Task: estimate the HSE06 hybrid DFT result for Ba4SeS2Te (Pmmm).
Answer: lattice constant a 4.685 Å, lattice constant b 6.661 Å, lattice constant c 9.397 Å, density 4.643 g/cm³ and mean distance to the nearest neighbour 3.280 Å